Computed values

| Crystal | Symmetry | Case | Theory | Remark | Result |
|---|---|---|---|---|---|
| ruthenium | P6_3/mmc | solute element Al at the (0001)-oriented free surface, unreconstructed vicinal (01-19) surface, close-packed A-type step (square microfacet), alternating A and B steps, average terrace width 10.5 Å, one Al per 8.1 Å of step length, relative to Al substituting for a surface-layer Ru atom at the terrace center | DFT-PBEsol | not checked against measurements | substitutional site energy at a step-edge Ru position -0.16 eV; relative energy of the solute on a first-layer Ru lattice site at the base of the step 0.42 eV; site energy as a step-attached adatom (extra Ru atom referenced to the bulk) 0.01 eV; energy of the terrace adatom site, with the extra Ru atom at its bulk chemical potential 1.22 eV |
| reaction Pt(cyclo[CCHCHCHCH])(CH3)3* → Pt(CH3)3* + cyclo[CCHCHCHCH]* on Si-terminated PtSi(011) (axes b < a < c) | - | - | harmonic transition-state theory on rev-vdW-DF2 | this method missed its lab check on barriers | 200 °C forward rate constant, log10(k/s⁻¹) 5.9; 300 °C forward rate constant, log10(k/s⁻¹) 7.3; 400 °C forward rate constant, log10(k/s⁻¹) 8.3; log10 of the reverse rate constant in s⁻¹ at 300 °C, per site at unit coverages 1.2 |
| antipolar orthorhombic (Pbca) Hf0.5Zr0.5O2 doped with 6.25 cat.% Ga, charge-compensated by oxygen vacancies on 1.56% of the O sites | - | on a (001) polar-phase template at +1% epitaxial strain, in its own energetically favored orientation, one Hf15Zr15Ga2O63 quasirandom configuration | DFT (LDA) | not checked against measurements | ΔE vs. polar Pca21 film -7.4 meV per formula unit |
| (-111)-oriented monoclinic HfO2 after surface hydroxylation (2.3 × 10¹⁴ terminal and 2.3 × 10¹⁴ bridging OH groups/cm²) | - | C atom (bonded to 3 H and N; one of 4 alike) of intact adsorbed SiMe2(NMe2)2, θ = 0.76 nm⁻² | r2SCAN ΔSCF on r2SCAN+rVV10 geometries | its lab check passed, but had no case like this | C 1s core ionization energy (relative to the vacuum level of the surface with no adsorbate, calibrated using one experimental peak) 290.55 eV |
| isolated neutral Si–Ge atom pair | - | lowest electronic state found, unrestricted calculation | scalar-relativistic r2SCAN | - | ⟨S^2⟩ at 1.8 Å separation 2.01; ⟨S^2⟩ at 2 Å separation 2.01 |
| N-doped amorphous In-Ga-O (one N_O, In:Ga = 3:1) | - | In–O bond distances of 2.14, 2.19 and 2.28 Å at this oxygen site before the defect is introduced | HSE06 (relaxed in HSE06) | a learned potential made the glass; not checked against measurements, and a related check on crystals missed; one site in one model | effective correlation energy U -0.50 eV |
| tetragonal (P42/nmc) HfO2 with La on 9.38% of the cation sites and P on 9.38% of the cation sites | - | stress-free, one quasi-random Hf26La3P3O64 cell | r2SCAN+rVV10 | this method missed its lab check; the tetragonal cell is distorted, and is tetragonal only on average | one third of the trace of the static dielectric tensor at fixed strain 30.2; lowest principal static dielectric constant at constant strain 24.4; intermediate principal clamped static permittivity ε^S 29.0; ε_max^S (static, largest principal value) 37.1 |
| gas-phase reaction InCl2(NMe2) → InCl(NMe2) + Cl | - | - | ωB97M(2)//PBE0-D3(BJ) | not checked against measurements | bond dissociation enthalpy, ΔH_298 372.9 kJ mol⁻¹ |
| gas-phase reaction SnMe(NMe2)3 + HF → SnMeF(NMe2)2 + HNMe2 | - | - | PBE0-D3(BJ) | not checked against measurements | enthalpy of reaction at 298 K -68.2 kJ mol⁻¹; entropy of reaction, ΔS_rxn (T = 298 K, P = 1 bar) 42 J/(mol K) |
| gas-phase reaction Sc(MeCp)3 + NH3 → Sc(MeCp)2(NH2) + MeCpH | - | - | transition-state theory on r2SCAN-D4//PBE0-D3(BJ) | not checked against measurements; the saddle lies below the separated products; the barrier from the reactants' complex may be much higher | log10 of the pseudo-first-order rate coefficient (s⁻¹) at 200 °C under 100 Pa of the co-reactant 1.6; log10 of the pseudo-first-order rate coefficient (s⁻¹) at 300 °C under 100 Pa of the co-reactant 1.8; log10 of the pseudo-first-order rate coefficient (s⁻¹) at 400 °C under 100 Pa of the co-reactant 1.9 |
| gas-phase electron-impact dissociative ionization e + V(SH)4 → V(SH)3⁺ + SH + 2e | - | - | B2GP-PLYP-D3(BJ)//ωB97X-D3(BJ) | not checked against measurements; spin-contaminated | reaction threshold energy from thermochemistry at 0 K 11.14 eV |
| InGaZnO4 (amorphous, low density, 5.24 g/cm³) | - | O atom (of a hydroxyl; neighbours Ga at 2.00 Å (which has 5 O), In at 2.16 Å (5 O); H at 0.974 Å; 0.97 Å from the defect) at interstitial H (charge -1; as a hydroxyl; nearest metals Ga at 2.5 Å, Ga at 2.7 Å, In at 2.7 Å, Ga at 3.3 Å and Zn at 3.3 Å) | DFT-r2SCAN | not checked against measurements; a learned potential made the glass; metals trap two of the electrons, and in HSE06 such forms are almost never as stable as charge +1; includes a lasting rearrangement of the glass; without the cell's charged background, about 0.2 eV higher per unit of positive charge; with the core hole its sign may differ | initial-state chemical shift of the O 1s binding energy from its mean in the defect-free film -0.24 eV; initial-state chemical shift of the O 1s XPS binding energy from the same atom's defect-free value -0.13 eV |
| aqueous cleavage of the Si-O bond of Si(OH)-O at a corner of the prism Si6O9, on the edge between its two triangles, whose other corners bear H (a cluster model of SiO2) by OH⁻ | - | with 3 extra explicit water molecules and 1 M etchant, via an associative route | ωB97M-V/C-PCM//B3LYP-D4 | this method missed its lab check | Gibbs free energy of the reactant complex relative to the separated reactants at 25 °C -29.7 kJ mol⁻¹; relative Gibbs energy of TS1 (Si-O bond forming and H transfer, 25 °C, separated reactants taken as zero) 34.0 kJ mol⁻¹; relative Gibbs energy of the intermediate adduct (25 °C, separated reactants taken as zero) -14.2 kJ mol⁻¹; ΔG‡(TS2) with respect to the separated reactants for Si–O bond scission at 25 °C 19.4 kJ mol⁻¹; ΔG of the product complex vs. separated reactants (25 °C) -37.7 kJ mol⁻¹ |
| MgPt5P | P4/mmm | crystal structure from r2SCAN | DFT-PBEsol | - | average Fermi velocity 5.67 ×10⁵ m/s |
| clean Ir(111) surface | - | C atom (in C14H17Ru; bonded to 2 H and C, and to Ir of the surface) of the adsorbed product of the step Ru(EtCp)2 → C14H17Ru* + H* (Ru(EtCp)2 dissociates at a C-H bond of an ethyl's CH3), θ = 0.98 nm⁻² | r2SCAN on r2SCAN+rVV10 geometries | the product may have lower forms | atoms-in-molecules (AIM) charge on C in the ground state -0.13 e; Bader charge on C in the core-hole state, including the charge of the hole -1.03 e; number of electrons gained by the adsorbate on core-hole formation from Bader analysis, which overestimates the charge transfer 0.74 |
| wurtzite GaN with Li on 8.33% of the cation sites and P on 8.33% of the cation sites | - | stress-free, one quasi-random Ga40Li4P4N48 cell, single domain | DFT-HSE06 | not checked against measurements; functionals disagree widely | piezoelectric coefficient e33 0.31 C m⁻² |